Formula; Space group; System; Theory; Result
Pb2WO5; C2/m; -; r2SCAN meta-GGA; compression modulus 35 GPa
Ru3MnCu3CaO12; #148; neutral V_O; r2SCAN meta-GGA; net magnetic moment of the vacancy supercell relative to the pristine supercell 1.99 Bohr magnetons